When the (11-20) surface of WC-type NbN (space group P-6m2) (8.9 Å film) is calculated with DFT (PBE), the mean NN distance is 2.159 Å, the film thickness (nucleus to nucleus) is 7.213 Å and the separation of the closest pair of atoms is 2.058 Å.
When the (1 0 0) facet of BiCuSeO (space group P4/nmm) (4.0 Å slab) is calculated with DFT (PBE), the mean NN distance is 2.245 Å, the film thickness (nucleus to nucleus) is 2.180 Å and the separation of the closest pair of atoms is 2.117 Å.
When the (11-20) surface of Mg2SSe (space group P3m1) (4.1 Å film) is calculated with DFT (PBE), the mean NN distance is 2.415 Å, the film thickness (nucleus to nucleus) is 2.576 Å and the separation of the closest pair of atoms is 2.380 Å.
When the (11-20) surface of Al2AsSb (space group R3m) (8.4 Å film) is calculated with DFT (r2SCAN), the mean NN distance is 2.494 Å, the film thickness (nucleus to nucleus) is 7.215 Å and the separation of the closest pair of atoms is 2.424 Å.
When the (11-20) facet of Ga2AlP3 (space group P3m1) (3.9 Å slab) is calculated with DFT (PBE), the mean NN distance is 2.303 Å, the film thickness (nucleus to nucleus) is 2.343 Å and the separation of the closest pair of atoms is 2.301 Å.
We ran r2SCAN+D3(BJ) on an ultrathin sheet of HfPt3S3Se5 (space group Pm) (2 monolayers) and found that its mean NN distance is 2.460 Å, its vertical distance between the top and bottom atoms is 8.829 Å and its mean interlayer spacing ⟨d⟩ is 5.736 Å.
When the (10-10) facet of delafossite copper indium oxide (3.9 Å slab) is calculated with DFT (PBE), the mean NN distance is 1.880 Å and the film thickness (nucleus to nucleus) is 3.144 Å.
We ran DFT (PBE) on the (100) surface of TaAs2 (space group C2/m) (12.3 Å film) and found that its mean NN distance is 2.629 Å, its film thickness (nucleus to nucleus) is 10.72 Å and its separation of the closest pair of atoms is 2.522 Å.